[DFT-LDA] MgSnP, (10-11) film, ~8 Å thick, indexed on the ordered crystal's axes: electronic DOS in a window of about ±0.2 eV centered on the Fermi energy = 0.465 states/eV per atom
[DFT (r2SCAN)] Co₆Al₅Ge(010) (space group Cmmm, #65), 6.0 Å thick: electronic DOS in a window of about ±0.2 eV centered on the Fermi energy = 0.444 states/eV per atom, spin polarization ratio near the Fermi energy = 1.15 %, max. atomic spin moment m_s = 1.092 μ_B
[N12] La₂RhAl₄Ge₂(100) (space group I4/mmm, #139), 4.3 Å thick: electronic DOS in a window of about ±0.2 eV centered on the Fermi energy = 0.516 states/eV per atom
[HSE03] C40 TiSi2 (space group P6222), (0001) surface, 10.9 Å film: electronic DOS in a window of about ±0.2 eV centered on the Fermi energy = 0.347 states/eV per atom
[DFT (PBEsol)] La₂NTe(100) (space group P4/nmm, #129), 9.4 Å thick: electronic DOS in a window of about ±0.2 eV centered on the Fermi energy = 0.626 states/eV per atom
[DFT (r2SCAN)] Ta3C2 (space group R-3m): electronic DOS in a window of about ±0.2 eV centered on the Fermi energy = 0.268 states/eV per atom
[PBEsol+SOC] MoRu2, (0001) film, about 13 Å thick: electronic DOS in a window of about ±0.2 eV centered on the Fermi energy = 0.995 states/eV per atom
[DFT (r2SCAN)] VMn₂Al₅(100) (space group I4/mmm, #139), 5.7 Å thick (remark: doubtful): electronic DOS in a window of about ±0.2 eV centered on the Fermi energy = 0.515 states/eV per atom, spin polarization ratio near the Fermi energy = -16.31 %, max. atomic spin moment m_s = 3.499 μ_B
[DFT-LDA] VAu₃(100) (space group P4/nmm, #129), 4.7 Å thick: electronic DOS in a window of about ±0.2 eV centered on the Fermi energy = 0.262 states/eV per atom
[hybrid DFT (HSE06)] Ca₂LaCu(110) (space group P4mm, #99), 10.2 Å thick: electronic DOS in a window of about ±0.2 eV centered on the Fermi energy = 0.850 states/eV per atom
[DFT (r2SCAN)] YPo (space group Fm-3m), (001) surface, 12.5 Å film: electronic DOS in a window of about ±0.2 eV centered on the Fermi energy = 0.627 states/eV per atom
[hybrid DFT (HSE06)] Ni₃AuBi₈(0001) (space group R3̄, #148), 3.7 Å thick (remark: doubtful): electronic DOS in a window of about ±0.2 eV centered on the Fermi energy = 0.368 states/eV per atom
[DFT (PBEsol)] Ir₃Co₄ (space group I4/mmm, #139): electronic DOS in a window of about ±0.2 eV centered on the Fermi energy = 1.254 states/eV per atom, spin polarization ratio near the Fermi energy = -10.23 %, G_H = 164.8 GPa, polycrystalline Young's modulus (Hill) = 412.6 GPa, C11 = 535.6 GPa, C12 = 125.6 GPa
[HSE03+SOC] La₃ZnIn₂(110) (space group P4/mmm, #123), 5.3 Å thick (remark: doubtful): electronic DOS in a window of about ±0.2 eV centered on the Fermi energy = 0.863 states/eV per atom
[DFT-LDA] RhAuCu₂ (space group P4/mmm, #123): electronic DOS in a window of about ±0.2 eV centered on the Fermi energy = 1.034 states/eV per atom, average Fermi velocity = 2.956 10⁵ m/s, C11 = 261.7 GPa, C12 = 168.1 GPa, C13 = 210.6 GPa, C33 = 203.4 GPa
[rev-vdW-DF2] CaSc₂Pt₃(101) (space group P4/mmm, #123), 12.4 Å thick (remark: doubtful): electronic DOS in a window of about ±0.2 eV centered on the Fermi energy = 0.618 states/eV per atom
[optB88-vdW] Mg₂LaPd₂(100) (space group I4/mmm, #139), 8.2 Å thick: electronic DOS in a window of about ±0.2 eV centered on the Fermi energy = 0.474 states/eV per atom
[DFT (r2SCAN)] Ti₃W₄ (space group R3̄m, #166): electronic DOS in a window of about ±0.2 eV centered on the Fermi energy = 0.971 states/eV per atom
[DFT (PBEsol)] La₆AgIn₅, (010) film, ~8 Å thick ({110} of the parent cubic lattice): electronic DOS in a window of about ±0.2 eV centered on the Fermi energy = 1.249 states/eV per atom
[DFT (PBEsol)] La₂Mo₂C₃(010) (space group C2/m, #12), 3.4 Å thick: electronic DOS in a window of about ±0.2 eV centered on the Fermi energy = 0.789 states/eV per atom
[DFT (r2SCAN)] Hf2ZrCN2 (space group Immm), (010) surface, 11.4 Å film: electronic DOS in a window of about ±0.2 eV centered on the Fermi energy = 0.268 states/eV per atom
[HSE12] Hf₂Co₂Zn(100) (space group Immm, #71), 8.0 Å thick: electronic DOS in a window of about ±0.2 eV centered on the Fermi energy = 0.454 states/eV per atom
[r2SCAN+SOC] GaB₂As₂Sb (space group Imm2, #44): electronic DOS in a window of about ±0.2 eV centered on the Fermi energy = 0.064 states/eV per atom
[DFT (PBEsol)] FrPbSb (space group C2/m, #12): electronic DOS in a window of about ±0.2 eV centered on the Fermi energy = 0.177 states/eV per atom